Within optB88-vdW, trigonal N8VZr7 (P-3m1) (remark: doubtful: it includes the strain energy of another functional's geometry) is found to have a ΔEf of -1.8 eV atom⁻¹.
rhombohedral CHf4N4Ti (R3m) (-1.5% biaxial strain parallel to (10-10)) was studied in SevenNet-0 (machine-learned potential), where its total energy per atom referenced to zero strain equals 6.212 meV atom⁻¹ and its avg. in-plane stress (+ = tension) equals -5.919 GPa.
Within HSE06@PBE, Pb2Hg2SeTe3 (Cm) (+2.4% uniaxial strain along [010], other dimensions held) is found to have a computed electronic band gap of 1.1 eV.
Within LDA, trigonal HfSSe (P-3m1) (ordering with P-3m1 symmetry, 38% of pairs unlike) (remark: doubtful: it includes the strain energy of another functional's geometry) is found to have a relative energy taking the P3m1 atomic ordering with 38% unlike-species pairs as zero of -1.164 meV atom⁻¹.
hexagonal AgAsCa (P-62m) (-1.6% biaxial strain parallel to (0001)) was studied in PET-MAD-S 1.6 (machine-learned potential) (remark: without LO-TO splitting), where its highest Γ-point phonon frequency equals 247 cm⁻¹.
Within GFN1-xTB (tight binding), monoclinic GeN4Si2 (P21/m) (remark: without LO-TO splitting) is found to have a highest Γ-point phonon frequency of 858 cm⁻¹.
Within r2SCAN, Hf2SnGeO8 (Cmmm) (-1.5% biaxial strain in the (010) plane) is found to have a computed electronic band gap of 2.9 eV.
tetragonal InLiSe (P4/mmm) was studied in SevenNet-l3i5 (machine-learned potential), where its ΔEf equals -0.5 eV atom⁻¹.
A sheet of TiBr3 (+1.5% biaxial strain in its plane) was studied in MS2, where its largest atomic spin magnetic moment equals 0.902 μ_B.
Within PBE+D3(BJ), trigonal ordered NbSe1.5Te0.5 (P3m1) is found to have a ρ of 7.030 g cm⁻³, a ⟨dNN⟩ of 2.627 Å, a unit-cell parameter a of 3.479 Å, a c lattice constant of 24.80 Å and a Nb-site bond length averaged over the 6 nearest neighbours of 2.644 Å.
Within r2SCAN, rhombohedral Mo3Ta (R-3m) is found to have a mean atomic volume of 16 A^3/atom.
cubic KO3Ta (Pm-3m) was studied in r2SCAN, where its electron effective mass m* equals 0.42 m₀. In the lab, KO3Ta (Pm-3m) shows an electron mass of 0.8 m_e (perovskite, density-of-states, Seebeck coefficient).